Computed values

- Ti3Nb3C2N4 in Pm, neutral carbon-site vacancy (V_C) (next to 4 Nb and 2 Ti), 24-atom simulation cell, with respect to the elemental phases: DFT-PBEsol energy of formation 0.37 eV
- Mg3CuAl3Ge2 in P31m, neutral antisite germanium on the magnesium sublattice (Ge_Mg), 27-atom simulation cell, with respect to the elemental phases: PET-MAD-S 1.6 (machine-learned potential) energy of formation 1.23 eV
- Lu5Tl3 in P63/mcm, neutral lutetium-site vacancy (V_Lu) (8-fold site), supercell size: 32 atoms, chemical potential limit: Tl-rich: BEEF-vdW (remark: doubtful: it includes the strain energy of another functional's geometry) energy of formation 1.52 eV
- Mg2MnAu9 in P4/mmm, neutral antisite magnesium on the gold sublattice (Mg_Au) (site 1 of 4), 24-atom simulation cell, with respect to the elemental phases: DFT-r2SCAN energy of formation -0.68 eV
- RaThN2 in P63/mmc, neutral Ar interstitial, 32-atom cell, from the pure elements: DFT-r2SCAN energy of formation 5.93 eV
- Rh4Sn5 in Fmmm, neutral rhodium-site vacancy (V_Rh) (site 3 of 3), supercell size: 36 atoms, chemical potential limit: Rh-rich: DFT-r2SCAN energy of formation 1.30 eV
- Hf2TiPt9 in P4/mmm, neutral antisite titanium on the hafnium sublattice (Ti_Hf), 24-atom simulation cell, with respect to the elemental phases: DFT-HSE06 (remark: doubtful: it includes the strain energy of another functional's geometry) energy of formation 1.14 eV
- Sn3GeO8 in Immm, neutral lithium in an interstitial position (Li_i), 24-atom simulation cell, with respect to the elemental phases: DFT-r2SCAN energy of formation -0.43 eV
- InGa7P2As6 in Cmm2, neutral antisite indium on the gallium sublattice (In_Ga) (site 1 of 5), 32-atom simulation cell, with respect to the elemental phases: DFT-HSE06 (remark: doubtful: it includes the strain energy of another functional's geometry) energy of formation 0.35 eV
- ZrAuZn2 in F-43m, neutral hydrogen in an interstitial position (H_i), 32-atom simulation cell, with respect to the elemental phases: DFT-HSE06 (remark: doubtful: it includes the strain energy of another functional's geometry) energy of formation 0.88 eV
- Cs2Zn3S4 in Ibam, neutral zinc-site vacancy (V_Zn) (site 1 of 2), 36-atom simulation cell, with respect to the elemental phases: r2SCAN+D4 (remark: doubtful: it includes the strain energy of another functional's geometry) energy of formation 4.44 eV
- PtS2, neutral sulfur-site vacancy (V_S) in a sheet, supercell size: 36 atoms, chemical potential limit: S-rich: PET-OMAD-S (machine-learned potential) energy of formation 1.88 eV
- Hf2Zr2NbS10 in P-3m1, neutral antisite sulfur on the hafnium sublattice (S_Hf), 45-atom simulation cell, with respect to the elemental phases: rVV10 energy of formation 6.22 eV
- Mg3Al2GeO8 in Cm, neutral oxygen-site vacancy (V_O) (site 6 of 8), 28-atom simulation cell, with respect to the elemental phases: DFT-PBEsol energy of formation 6.50 eV
- TiTa5C3 in R3, neutral titanium-site vacancy (V_Ti), 36-atom simulation cell, with respect to the elemental phases: MACE-MPA-0 (machine-learned potential) energy of formation 4.52 eV
- Sc2GaAl2N5 in R3m, neutral Sc vacancy (site 2 of 2), 40-atom cell, from the pure elements: r2SCAN-L (remark: doubtful: it includes the strain energy of another functional's geometry) energy of formation 8.36 eV
- HfPd4Te5Se5 in P3m1, neutral selenium-site vacancy (V_Se) (site 1 of 5), 45-atom simulation cell, with respect to the elemental phases: rev-vdW-DF2 energy of formation 1.09 eV
- Sr2LaInTe4 in P2/m, neutral tellurium-site vacancy (V_Te) (next to 1 In, 2 La and 3 Sr), 32-atom simulation cell, with respect to the elemental phases: PET-OMat-S+D3(BJ) (machine-learned potential) energy of formation 3.88 eV
- Ta4Co7Ag in R-3m, neutral tantalum-site vacancy (V_Ta) (next to 3 Ag, 9 Co and 4 Ta), 36-atom simulation cell, with respect to the elemental phases: DFT-r2SCAN energy of formation 2.04 eV
- Y2SSe2 in Cmcm, neutral helium in an interstitial position (He_i), 30-atom simulation cell, with respect to the elemental phases: DFT-HSE06 (remark: doubtful: it includes the strain energy of another functional's geometry) energy of formation 0.96 eV
- Cd3SSe2 in P3m1, neutral selenium-site vacancy (V_Se) (site 3 of 4), 36-atom simulation cell, with respect to the elemental phases: DFT-HSE06 (remark: doubtful: it includes the strain energy of another functional's geometry) energy of formation 3.13 eV
- ZrTaIr2 in P4/mmm, neutral antisite iridium on the zirconium sublattice (Ir_Zr), 32-atom simulation cell, with respect to the elemental phases: r2SCAN+SOC (remark: doubtful: it includes the strain energy of another functional's geometry) energy of formation 0.54 eV
- Mg3Zr in P4/mmm, neutral zirconium-site vacancy (V_Zr), supercell size: 48 atoms, chemical potential limit: Zr-rich: DFT-r2SCAN energy of formation 2.12 eV
- HfRuPtSi2 in I-4m2, neutral antisite platinum on the ruthenium sublattice (Pt_Ru), 45-atom simulation cell, with respect to the elemental phases: DFT-HSE06 (remark: doubtful: it includes the strain energy of another functional's geometry) energy of formation 0.36 eV